Simulation summary

indium gallium oxide (amorphous, 3 In per 1 Ga), In atom (neighbours O at 2.07, 2.10, 2.13, 2.22 and 2.23 Å; nearest metal Ga at 2.89 Å; 2.35 Å from the defect) at an O vacancy (charge +1; the missing O was bonded to 2 In and 1 Ga; nearest metals Ga at 1.7 Å, In at 2.3 Å, In at 2.4 Å, In at 3.1 Å and Ga at 3.5 Å) by HSE06 on r2SCAN geometries (remark: not checked against measurements; a learned potential made the glass; this method's Ga and In couplings were 30 to 70% too small in two measured radicals; the isotropic part lacks core polarization; this form is never the stable one in HSE06) -> ¹¹⁵In isotropic hyperfine coupling constant 120 MHz, smallest-magnitude eigenvalue of the In-115 hyperfine matrix 105 MHz, ¹¹⁵In A-tensor principal value (middle by absolute value) 108 MHz, A_max(¹¹⁵In) (hyperfine principal value of largest magnitude) 148 MHz
amorphous In-Zn oxide (In:Zn = 1:5), In atom (neighbours O at 2.03, 2.10, 2.12 and 2.20 Å; nearest metal Zn at 2.86 Å; 1.77 Å from the defect) with the most spin in its sphere at an O vacancy with one H 3.3 Å away (charge 0; as H on metal; the missing O was bonded to 4 Zn; the metals nearest to the vacant site are In at 1.8 Å, Zn at 2.0 Å, Zn at 2.1 Å, In at 2.5 Å and Zn at 3.4 Å) by r2SCAN (remark: not checked against measurements; a learned potential made the glass; it may ionize in a larger cell; this method's Ga and In couplings were 30 to 70% too small in two measured radicals; the isotropic part lacks core polarization; this form is never the stable one in HSE06) -> ¹¹⁵In isotropic hyperfine coupling constant 1024 MHz, smallest-magnitude eigenvalue of the In-115 hyperfine matrix 958 MHz, ¹¹⁵In A-tensor principal value (middle by absolute value) 959 MHz, A_max(¹¹⁵In) (hyperfine principal value of largest magnitude) 1154 MHz
amorphous 1:1:2 indium-gallium-zinc oxide, In atom (neighbours O at 2.07, 2.11, 2.12, 2.14 and 2.53 Å; nearest metal Ga at 3.05 Å; 4.14 Å from the defect) at an O vacancy with one H 2.1 Å away (charge 0; as H on metal; the missing O was bonded to 1 In, 1 Ga and 2 Zn; the metals nearest to the vacant site are Zn at 1.6 Å, Zn at 1.9 Å, In at 2.2 Å, Ga at 3.0 Å and Ga at 3.5 Å) by LAK on r2SCAN geometries (remark: not checked against measurements; a learned potential made the glass; it may ionize in a larger cell; the isotropic part lacks core polarization; this form is never the stable one in HSE06) -> ¹¹⁵In isotropic hyperfine coupling constant 73.0 MHz, smallest-magnitude eigenvalue of the In-115 hyperfine matrix 71.0 MHz, ¹¹⁵In A-tensor principal value (middle by absolute value) 72.0 MHz, A_max(¹¹⁵In) (hyperfine principal value of largest magnitude) 77.0 MHz
underdense amorphous InGaZnO₄ of density 4.75 g/cm³, In atom (neighbours O at 2.07, 2.14 and 2.14 Å; nearest metal In at 3.11 Å; 2.99 Å from the defect) with the most spin in its sphere at an O vacancy holding one H (charge 0; as H on metal; the missing O was bonded to 2 In and 1 Ga; nearest metals Ga at 1.8 Å, In at 2.3 Å, Zn at 2.9 Å, In at 3.0 Å and Ga at 3.1 Å) by LAK on r2SCAN geometries (remark: not checked against measurements; a learned potential made the glass; the isotropic part lacks core polarization; this form is never the stable one in HSE06) -> ¹¹⁵In isotropic hyperfine coupling constant 7345 MHz, smallest-magnitude eigenvalue of the In-115 hyperfine matrix 7251 MHz, ¹¹⁵In A-tensor principal value (middle by absolute value) 7263 MHz, A_max(¹¹⁵In) (hyperfine principal value of largest magnitude) 7522 MHz
amorphous In-Ga-Zn oxide (In:Ga:Zn = 4:2:3), In atom (neighbours O at 2.03, 2.06 and 2.10 Å; nearest metal Zn at 2.70 Å; 3.54 Å from the defect) with the most spin in its sphere at an O vacancy holding one H (charge 0; as H on metal; the missing O was bonded to 2 In and 1 Zn; nearest metals Zn at 1.8 Å, In at 1.8 Å, In at 3.3 Å, Ga at 3.5 Å and In at 3.5 Å) by r2SCAN (remark: not checked against measurements; a learned potential made the glass; it may ionize in a larger cell; this method's Ga and In couplings were 30 to 70% too small in two measured radicals; the isotropic part lacks core polarization; this form is never the stable one in HSE06) -> ¹¹⁵In isotropic hyperfine coupling constant 4496 MHz, smallest-magnitude eigenvalue of the In-115 hyperfine matrix 4411 MHz, ¹¹⁵In A-tensor principal value (middle by absolute value) 4414 MHz, A_max(¹¹⁵In) (hyperfine principal value of largest magnitude) 4664 MHz
indium gallium oxide (amorphous, 1 In per 2 Ga), In atom (neighbours O at 2.03, 2.19, 2.32, 2.34 and 2.37 Å; nearest metal Ga at 3.19 Å; 1.83 Å from the defect) at an O vacancy (charge +1; the missing O was bonded to 1 In and 2 Ga; nearest metals Ga at 1.6 Å, In at 1.8 Å, Ga at 2.6 Å, Ga at 3.3 Å and In at 3.4 Å) by r2SCAN (remark: not checked against measurements; a learned potential made the glass; this method's Ga and In couplings were 30 to 70% too small in two measured radicals; the isotropic part lacks core polarization; this form is never the stable one in HSE06) -> ¹¹⁵In isotropic hyperfine coupling constant 1137 MHz, smallest-magnitude eigenvalue of the In-115 hyperfine matrix 1081 MHz, ¹¹⁵In A-tensor principal value (middle by absolute value) 1087 MHz, A_max(¹¹⁵In) (hyperfine principal value of largest magnitude) 1244 MHz
amorphous 3:1:2 indium-gallium-zinc oxide, In atom (neighbours O at 2.06, 2.10, 2.13, 2.13 and 2.17 Å; nearest metal Zn at 2.87 Å; 6.23 Å from the defect) at an O vacancy holding one H (charge 0; as H on metal; the missing O was bonded to 2 In and 1 Ga; nearest metals Ga at 1.8 Å, In at 2.4 Å, In at 2.5 Å, Ga at 3.1 Å and Zn at 3.2 Å) by r2SCAN (remark: not checked against measurements; a learned potential made the glass; it may ionize in a larger cell; this method's Ga and In couplings were 30 to 70% too small in two measured radicals; the isotropic part lacks core polarization; this form is never the stable one in HSE06) -> ¹¹⁵In isotropic hyperfine coupling constant 100 MHz, smallest-magnitude eigenvalue of the In-115 hyperfine matrix 97.0 MHz, ¹¹⁵In A-tensor principal value (middle by absolute value) 98.0 MHz, A_max(¹¹⁵In) (hyperfine principal value of largest magnitude) 104 MHz
amorphous 1:1:4 indium-gallium-zinc oxide, In atom (neighbours O at 2.06, 2.08 and 2.08 Å; nearest metal Zn at 3.07 Å; 1.89 Å from the defect) with the most spin in its sphere at an O vacancy with one H 3.6 Å away (charge 0; as H on metal; the missing O was bonded to 2 In and 2 Zn; the metals nearest to the vacant site are In at 1.9 Å, In at 2.2 Å, Zn at 2.3 Å, Zn at 2.5 Å and In at 3.5 Å) by LAK on r2SCAN geometries (remark: not checked against measurements; a learned potential made the glass; it may ionize in a larger cell; the isotropic part lacks core polarization; this form is never the stable one in HSE06) -> ¹¹⁵In isotropic hyperfine coupling constant 2395 MHz, smallest-magnitude eigenvalue of the In-115 hyperfine matrix 2308 MHz, ¹¹⁵In A-tensor principal value (middle by absolute value) 2312 MHz, A_max(¹¹⁵In) (hyperfine principal value of largest magnitude) 2564 MHz
amorphous In-Ga-Zn oxide (In:Ga:Zn = 3:2:1), In atom (neighbours O at 2.07, 2.11, 2.21, 2.21 and 2.29 Å; nearest metal Zn at 3.32 Å; 5.21 Å from the defect) at an O vacancy holding one H (charge 0; as H on metal; the missing O was bonded to 2 In, 1 Ga and 1 Zn; nearest metals Zn at 1.9 Å, Ga at 2.0 Å, In at 2.5 Å, In at 3.0 Å and In at 3.6 Å) by HSE06 on r2SCAN geometries (remark: not checked against measurements; a learned potential made the glass; it may ionize in a larger cell; this method's Ga and In couplings were 30 to 70% too small in two measured radicals; the isotropic part lacks core polarization; this form is never the stable one in HSE06) -> ¹¹⁵In isotropic hyperfine coupling constant 517 MHz, smallest-magnitude eigenvalue of the In-115 hyperfine matrix 510 MHz, ¹¹⁵In A-tensor principal value (middle by absolute value) 510 MHz, A_max(¹¹⁵In) (hyperfine principal value of largest magnitude) 531 MHz
indium zinc oxide (amorphous, 1 In per 1 Zn), In atom (neighbours O at 2.12, 2.15, 2.16, 2.18 and 2.23 Å; nearest metal Zn at 3.01 Å; 4.53 Å from the defect) at an O vacancy holding one H (charge 0; as H on metal; the missing O was bonded to 1 In and 2 Zn; nearest metals Zn at 1.6 Å, In at 2.1 Å, Zn at 2.3 Å, In at 2.9 Å and Zn at 3.4 Å) by LAK on r2SCAN geometries (remark: not checked against measurements; a learned potential made the glass; the isotropic part lacks core polarization; this form is never the stable one in HSE06) -> ¹¹⁵In isotropic hyperfine coupling constant 71.1 MHz, smallest-magnitude eigenvalue of the In-115 hyperfine matrix 65.7 MHz, ¹¹⁵In A-tensor principal value (middle by absolute value) 66.2 MHz, A_max(¹¹⁵In) (hyperfine principal value of largest magnitude) 81.4 MHz
amorphous 2:1:3 indium-gallium-zinc oxide, metal with the most spin at an O vacancy holding one H (charge 0; with one electron trapped on metals) by r2SCAN (remark: not checked against measurements; a learned potential made the glass; this method's Ga and In couplings were 30 to 70% too small in two measured radicals; the isotropic part lacks core polarization; such forms are almost never the stable ones; most sites may ionize in a larger cell; some sites aren't minima in HSE06; some sites have a separate and much higher structure than the next lower charge's) -> A_iso for ¹¹⁵In (mean, 6 In sites) 3223 MHz, Fermi-contact term of the ¹¹⁵In hyperfine interaction (lowest value among 6 sites where that atom is In) 1632 MHz, ¹¹⁵In isotropic hyperfine constant A_iso (highest of the 6 sites at which that atom is In) 5056 MHz, 1σ scatter of the indium-115 isotropic hyperfine interaction over 6 sites where that metal is In 1347 MHz
indium gallium oxide (amorphous, 1 In per 1 Ga), In atom (neighbours O at 2.01, 2.08, 2.24 and 2.30 Å; nearest metal Ga at 2.82 Å; 2.66 Å from the defect) with the most spin in its sphere at an O vacancy holding one H (charge 0; as H on metal; the missing O was bonded to 1 In and 2 Ga; nearest metals Ga at 2.0 Å, Ga at 2.3 Å, In at 2.4 Å, In at 2.7 Å and In at 3.5 Å) by r2SCAN (remark: not checked against measurements; a learned potential made the glass; this method's Ga and In couplings were 30 to 70% too small in two measured radicals; the isotropic part lacks core polarization; this form is never the stable one in HSE06) -> ¹¹⁵In isotropic hyperfine coupling constant 2786 MHz, smallest-magnitude eigenvalue of the In-115 hyperfine matrix 2702 MHz, ¹¹⁵In A-tensor principal value (middle by absolute value) 2711 MHz, A_max(¹¹⁵In) (hyperfine principal value of largest magnitude) 2945 MHz
amorphous 1:2:1 indium-gallium-zinc oxide, In atom (neighbours O at 2.08, 2.12, 2.22, 2.26 and 2.34 Å; nearest metal Ga at 2.98 Å; 3.16 Å from the defect) at an O vacancy holding one H (charge 0; as H on metal; the missing O was bonded to 2 In and 1 Ga; nearest metals Ga at 2.0 Å, In at 2.1 Å, In at 2.2 Å, In at 3.2 Å and Zn at 3.3 Å) by LAK on r2SCAN geometries (remark: not checked against measurements; a learned potential made the glass; it may ionize in a larger cell; the isotropic part lacks core polarization; this form is never the stable one in HSE06) -> ¹¹⁵In isotropic hyperfine coupling constant 998 MHz, smallest-magnitude eigenvalue of the In-115 hyperfine matrix 975 MHz, ¹¹⁵In A-tensor principal value (middle by absolute value) 977 MHz, A_max(¹¹⁵In) (hyperfine principal value of largest magnitude) 1040 MHz
amorphous In-Ga-Zn oxide (In:Ga:Zn = 3:1:1), In atom (neighbours O at 2.09, 2.09, 2.16 and 2.24 Å; H at 2.23 Å; nearest metal Ga at 2.83 Å; 2.1 Å from the defect) at an O vacancy with one H 3.0 Å away (charge 0; as H on metal; the missing O was bonded to 2 In, 1 Ga and 1 Zn; the metals nearest to the vacant site are In at 2.0 Å, In at 2.1 Å, In at 2.5 Å, Zn at 2.6 Å and Ga at 3.2 Å) by HSE06 on r2SCAN geometries (remark: not checked against measurements; a learned potential made the glass; this method's Ga and In couplings were 30 to 70% too small in two measured radicals; the isotropic part lacks core polarization; this form is never the stable one in HSE06) -> ¹¹⁵In isotropic hyperfine coupling constant 1404 MHz, smallest-magnitude eigenvalue of the In-115 hyperfine matrix 1356 MHz, ¹¹⁵In A-tensor principal value (middle by absolute value) 1358 MHz, A_max(¹¹⁵In) (hyperfine principal value of largest magnitude) 1497 MHz
amorphous 2:1:1 indium-gallium-zinc oxide, In atom (neighbours O at 2.10, 2.19, 2.20, 2.21 and 2.28 Å; H at 2.01 Å; nearest metal Zn at 3.17 Å; 2.01 Å from the defect) at an O vacancy holding one H (charge 0; as H on metal; the missing O was bonded to 3 In and 1 Zn; nearest metals In at 2.0 Å, In at 2.1 Å, In at 2.4 Å, Zn at 2.5 Å and Zn at 3.5 Å) by HSE06 on r2SCAN geometries (remark: not checked against measurements; a learned potential made the glass; it may ionize in a larger cell; this method's Ga and In couplings were 30 to 70% too small in two measured radicals; the isotropic part lacks core polarization; this form is never the stable one in HSE06) -> ¹¹⁵In isotropic hyperfine coupling constant 712 MHz, smallest-magnitude eigenvalue of the In-115 hyperfine matrix 683 MHz, ¹¹⁵In A-tensor principal value (middle by absolute value) 687 MHz, A_max(¹¹⁵In) (hyperfine principal value of largest magnitude) 766 MHz